Simulation summary

Formula; Space group; Case; Theory; Remark; Ionization potential [eV]; observed
Ga3As2Sb(100) surface; Imm2; d_slab = 8.2 Å; HSE06@PBE; -; 5.12; -
Hf2ZrTiS8; P2/m; sheet, 1L nanosheet; r2SCAN+D3(BJ); -; 6.57; -
ferroelectric orthorhombic ZrO2(100) surface; -; d_slab = 13.1 Å; optB88-vdW; -; 7.27; -
HfSn2SSe5; Cm; sheet, 1 layer; DFT-LDA; doubtful; 5.89; -
HfO2; P42/nmc; (100) surface, 10.8 Å film; r2SCAN meta-GGA; -; 6.05; -
ordered InP0.6Sb0.4(11-20) surface; R3m; d_slab = 4.3 Å; GGA-PBEsol; -; 5.13; -
In4Ga2TeSe5; Cm; sheet, 1L nanosheet; optB88-vdW; doubtful; 5.89; -
α-quartz SiO2(0001) surface; -; d_slab = 5.5 Å; PBE+D3(BJ); -; 8.25; SiO2 (amorphous): ionisation energy 9.4 eV
MgZnO2; -; (11-20) film, about 8 Å thick ({110} on the underlying cubic axes), with Ge for the outermost Mg; GGA-PBEsol; -; 5.75; -
SrZn2Sb2; P-3m1; (11-20) surface, 6.7 Å film; GGA-PBEsol; -; 3.78; -
SnSSe; P6_3mc; sheet, 2L; HSE06@PBE; doubtful; 6.82; -
AgLiCl2(10-10) surface; R-3m; d_slab = 7.5 Å; DFT-LDA; -; 6.57; -
NaOH; -; sheet; revTPSS; -; 5.06; -
Mo3S4Se2; -; Te substituting for S (site 4 of 4) in a sheet, 1 in 12; HSE06@PBE; doubtful; 5.81; -
In4O3Te3(010) surface; Cm; d_slab = 4.2 Å; DFT-LDA; -; 5.67; -
ordered Ga0.5Al0.5N(11-20) surface; P3m1; d_slab = 9.4 Å; GGA-PBEsol; -; 5.87; -